According to r²SCAN+rVV10, the reaction N-AlMeCl* + N2H4 → N-AlCl(NHNH2)* + CH4 (co-reactant's ligand exchange; following N-H* + AlMe2Cl → N-AlMeCl* + CH4; the grafted Al is bonded to one N and two NH2 of the surface) on (0001)-oriented beta-Si3N4 with surface concentrations of 6.0 NH2/nm2 and 6.0 NH/nm2 (cell area 1.50 nm²) has a highest occupied level of the slab (before the step, relative to vacuum) of -4.83 eV, a lowest unoccupied level of the slab (before the step, relative to vacuum) of -0.90 eV and a change in the cell's outward dipole (at the transition state, from the surface before the step) of -0.10 e Å. According to rev-vdW-DF2, the elementary step SiH2Cl2* → SiHCl2* + H* on the Si termination of CoSi2(111) at 5.4 nm⁻² Co precoverage (supercell area of 1.12 nm²) (remark: this method missed its lab check on clean surfaces' barriers; an adsorbed state may be short-lived; it may split as it lands) has an activation barrier from the adsorbed reactant of 0.00 eV. According to r²SCAN+rVV10, GeH4 on clean monoclinic HfO2(001) (molecularly adsorbed at 0.95 per nm²) (remark: not checked against measurements; the surface is metastable, as it has a lower form; at best metastable, as a reacted form is lower in r2SCAN+rVV10) has an adsorption energy (negative if bound) of -0.55 eV. According to HISS, the H-decorated V_O near the interface between the (100) face of orthorhombic Hf0.5Zr0.5O2 and amorphous SiO2 (d = 3.0 Å from interface 1, in the o-Hf0.5Zr0.5O2 region) (remark: one site in one model; includes a wider rearrangement of the stack; not checked against measurements) has a binding energy (positive if bound) relative to a free H atom (charge -1 before and after) of 2.81 eV and a binding energy (positive if bound) relative to a free H atom (Fermi level at the CBM of orthorhombic Hf0.5Zr0.5O2) of 2.45 eV. According to DD-PBE0 on HSE06 geometries, F on N's site next to Mn on Ga's site in wurtzite GaN (space group P63mc) (charge +1, spin 5/2, about Cs symmetry) has a net spin on all the F atoms of 0.06 electrons, a net spin on all the Ga atoms of 0.10 electrons, a net spin on all the Mn atoms of 4.55 electrons and a net spin on all the N atoms of 0.28 electrons. According to optB86b-vdW on r²SCAN geometries, Mn solute in cubic hafnium carbide (space group Fm-3m) (Δμ_i ≤ 0 and vacancy E_f ≥ 0 as the only bounds on the rich limits, no limits from other compounds) (remark: the same calculation in r2SCAN missed its lab check; this route is in doubt) has an equilibrium activation energy of diffusion by Hf vacancies, from its most stable site (Hf-rich) of 12.16 eV and an equilibrium activation energy of diffusion by Hf vacancies, from its most stable site (C-rich) of 10.74 eV. According to PBEsol on r²SCAN geometries, an added indium atom in amorphous SiOₓ at x = 1.75 (charge state +3, E_F at midgap, averaged over the lowest-energy site of each cell) (remark: not checked against measurements; the glass is a bond-switching model) has a solution energy (against bulk In) of 5.77 eV and a solution energy (against a free In atom) of 3.05 eV. At the LAK on r²SCAN geometries level, an O atom (bonded to 3 In and 1 Ga at 1.88 to 2.44 Å) in amorphous In-Ga mixed oxide with a molar In-to-Ga ratio of 1:5 (defect-free quenched configuration #7) (remark: such values missed their lab check; a learned potential made the glass) shows a quadrupole coupling C_Q of ¹⁷O of 3.06 MHz. According to r²SCAN on HSE06 geometries, substitutional Pt in diamond (carbon) (charge -1, spin 3/2, about Td symmetry, nucleus: C with 3 C at 1.49 Å and 1 Pt at 1.88 Å, 1.88 Å from the atom with the most spin, mean of 4 alike) (remark: in a test radical the isotropic part was over 25% off the all-electron value) has an isotropic ¹³C hyperfine coupling a of 15.1 MHz and an axial ¹³C hyperfine coupling b (A∥ = a + 2b) of 11.8 MHz. At the r²SCAN level, an O atom (bonded to 2 In and 1 Ga; 3.77 Å from the defect) at an O vacancy holding one H (charge +1; as H on metal; the missing O was bonded to 4 In; nearest metals In at 2.0 Å, In at 2.2 Å, In at 2.3 Å, In at 2.6 Å and In at 3.6 Å) in amorphous In-Ga mixed oxide with a molar In-to-Ga ratio of 2:1 (remark: not checked against measurements; a learned potential made the glass; without the cell's charged background, about 0.2 eV higher per unit of positive charge; with the core hole its sign may differ) shows an initial-state O 1s binding-energy shift (relative to its element's mean in the defect-free film) of -0.48 eV and an initial-state O 1s binding-energy shift (relative to the same atom without the defect) of 0.10 eV. At the transition-state theory on HSE06-D3(BJ)//r²SCAN+rVV10 with a CCSD(T) cluster correction level, the reaction O-BMe2* + NH3 → O-BMe(NH2)* + CH4 (co-reactant's ligand exchange; following O-H* + BMe3 → O-BMe2* + CH4; the grafted B is bonded to one O of the surface) on hydroxylated α-cristobalite SiO2(101) (single silanols, 4.9 OH/nm²) (cell area 1.63 nm²) (remark: r2SCAN+rVV10 missed its lab check on barriers) shows a log10 of the rate constant of crossing the barrier in s⁻¹ (from the adsorbed state, 300 °C) of -3.9 and a log10 of the rate constant of crossing the barrier in s⁻¹ (from the adsorbed state, 400 °C) of -1.6. According to harmonic transition-state theory on RPBE//rev-vdW-DF2, the reaction Ru(tmm)(CO)3* → Ru(tmm)(CO)2* + CO* on Ru(10-15) precovered with 11.8 H per nm² (1.69 nm² cell, tmm: trimethylenemethane) (remark: may be too fast, as any rise to the separated fragments isn't counted) has a log10 of the reaction probability per collision from the gas (300 °C, if the layer doesn't block it) of -3.1. According to optB88-vdW//rev-vdW-DF2, Co(CO)3(NO)* → Co(CO)2(NO)* + CO* on the (100) face of CoSi, Co/Si-terminated, with 4.3 I nm⁻² preadsorbed (supercell area of 1.17 nm²) (remark: the same calculation in rev-vdW-DF2 missed its lab check on clean surfaces' barriers; the surface itself rearranges; an adsorbed state may be short-lived; the barrier may be far too high, as the top wasn't joined to the reactant; no saddle, as the path falls straight to the products) has an energy of the proposed path's top above the adsorbed reactant of 0.72 eV. According to harmonic transition-state theory on RPBE//rev-vdW-DF2, the reaction Sc(acac)3* → Sc(CH3C(O)CHC(CH2)O)(acac)2* + H* on Al/Sc-terminated Al3Sc(111) precovered with 2.5 CH3CH(CH2)CH3 per nm² (2.03 nm² cell, acac: acetylacetonate) (remark: may be too fast, as any rise to the separated fragments isn't counted) has a log10 of the reaction probability per collision from the gas (300 °C, if the layer doesn't block it) of -43.2. According to LAK on r²SCAN geometries, an O atom (bonded to 3 In and 1 Zn at 1.94 to 2.28 Å) in In-Ga-Zn oxide (amorphous, 5:1:3 metal atomic ratio) (defect-free quenched configuration #6) (remark: such values missed their lab check; a learned potential made the glass) has a quadrupole coupling C_Q of ¹⁷O of -1.57 MHz. At the HSE06 ΔSCF on r²SCAN geometries level, an In atom (with a share of the trapped electrons; neighbours O at 2.08, 2.09 and 2.12 Å; nearest metal In at 2.77 Å; 3.54 Å from the defect) at interstitial H (charge -1; as a hydroxyl; nearest metals Zn at 2.5 Å, Zn at 2.5 Å, In at 2.7 Å, Zn at 2.7 Å and Zn at 2.8 Å) in In-Ga-Zn oxide (amorphous, 1:1:4 metal atomic ratio) (remark: not checked against measurements; a learned potential made the glass; metals trap two of the electrons, and in HSE06 such forms are almost never as stable as charge +1; includes a lasting rearrangement of the glass; without the cell's charged background, about 0.2 eV higher per unit of positive charge) shows a core-level In 3d binding-energy shift (relative to its element's mean in the defect-free film) of -0.20 eV. According to HSE06, an N vacancy in the near-interface region of Si3N4 on polar-face GaN (d = 6.0 Å from interface 2 into GaN, (000-1) N-face of GaN abutting Si3N4, NN: 4 Ga) (remark: one site in one model; this method missed its lab check) has a transition level above valence band of amorphous Si3N4 (+1/0) of 2.71 eV, a transition level below conduction band of amorphous Si3N4 (+1/0) of 1.74 eV, a transition level above valence band of GaN (0/-1) of 3.04 eV, a transition level below conduction band of GaN (0/-1) of 0.17 eV, a transition level above valence band of amorphous Si3N4 (0/-1) of 2.80 eV and a transition level below conduction band of amorphous Si3N4 (0/-1) of 1.65 eV. At the HSE06 on r²SCAN geometries level, an O atom (bonded to 2 Ga and 2 Zn; 3.01 Å from the defect) at an O vacancy holding one H (charge +1; as H on metal; the missing O was bonded to 1 In, 1 Ga and 2 Zn; nearest metals Zn at 1.9 Å, Zn at 1.9 Å, In at 2.2 Å, Ga at 2.5 Å and Ga at 3.6 Å) in amorphous In-Ga-Zn oxide (In:Ga:Zn = 1:4:1) (remark: such values missed their lab check; a learned potential made the glass) shows a quadrupole coupling C_Q of ¹⁷O of -2.57 MHz. According to TASK, substitutional C on the O site near the a-SiO2/a-InGaZnO4 interface, model 2 (1.7 Å deep in a-SiO2, measured from interface 1) (remark: one site in one model; shallow levels aren't counted; includes a wider rearrangement of the stack; a more oxidized form may be more stable) has a stable charge with the Fermi level at the VBM of amorphous InGaZnO4 of 4 e. According to LAK on r²SCAN geometries, an O atom (bonded to 3 In and 1 Ga at 1.87 to 2.56 Å) in In-Ga-Zn oxide (amorphous, 10:1:1 metal atomic ratio) (defect-free quenched configuration #6) (remark: such values missed their lab check; a learned potential made the glass) has a quadrupole coupling C_Q of ¹⁷O of 3.15 MHz. At the r²SCAN level, Al on W's site in amorphous W64B20N16 (mean over sites) (remark: not checked against measurements; a learned potential made the glass; other atoms move most in some hops; only 2 sites gave a value; sites were chosen for an easy hop of the host's atom) shows an activation energy of the vacancy hop relative to W's own (barrier difference less binding) of -0.91 eV. According to HSE06, an N atom (bonded to 2 Si at 1.74 to 1.75 Å and 1 Ga at 1.96 Å; 0.0 Å from the defect's centre; 1.3 Å into the amorphous Si3N4 from the interface at the metal face (0001) of Al0.25Ga0.75N) at an N dangling bond (backed by two Si and one Ga) (charge 0; spin moment 1 μB; 1.3 Å into the amorphous Si3N4 from the interface at the metal face (0001) of Al0.25Ga0.75N) in a stack of Si3N4/Al0.25Ga0.75N stack with interfaces on the polar Al0.25Ga0.75N faces (remark: one small model of the interface; the carrier is trapped on other atoms nearby) has an intrinsic-atomic-orbital (IAO) charge of N (ground state) of -1.00 e. At the r²SCAN+rVV10 level, the band of the rock of SiH2 bonded to two O (mixed with the skeletal bend at SiH2 bonded to two O; one mode per cell) at the reacting site after the step O-H* + O-SiH3* → (O)2SiH2* + H2 (earlier: SiH3(NiPr2) binds at O-H and loses NiPr2 as HNiPr2) on OH-terminated amorphous InGaZnO4 (6.9 OH nm⁻²) (1.2 nm² surface cell) (remark: not checked against measurements; one small patch, and a learned potential made the glass; the product may have lower forms) shows an infrared intensity (per cell, field normal to the surface) of 29 km/mol. According to r²SCAN+rVV10, tetragonal (P42/nmc) HfO2 with Ba on 3.12% of the cation sites and Mo on 3.12% of the cation sites (stress-free, one quasi-random Hf30BaMoO64 cell) (remark: this method missed its lab check) has an energy relative to the polar Pca21 phase of 37.7 meV per formula unit.